Simulation summary

## Ru₂Al₃ in I4/mmm, #139, aluminum-site molybdenum (next to 6 Al and 8 Ru), 1 out of 15
rev-vdW-DF2 results
mean density of states in a window of roughly ±0.4 eV centred on E_F: 0.256 states/eV per atom

## ordered Hg₀.₅Zn₀.₅S₀.₅Te₀.₅ in I2₁2₁2₁, #24, neutral mercury vacancy, 32-atom supercell, referenced to the pure elements
GAM results
remark: doubtful: it includes the strain energy of another functional's geometry
formation energy: 0.4 eV

## NbW₂MoCo₈ in P-4m2, #115, neutral cobalt vacancy (site 2 of 2), 24-atom supercell, referenced to the pure elements
PBEsol results
formation energy: 1.8 eV

## SrMnBi2 in C2, neutral Mn vacancy (site 2 of 2), 32-atom cell
vdW-DF2 results
remark: doubtful: the moment doesn't fit the electron count, so bands are partly filled on this k-mesh
total spin moment m_s of the cell: 3.27 μB
largest local magnetic moment (spin contribution): 3.517 μB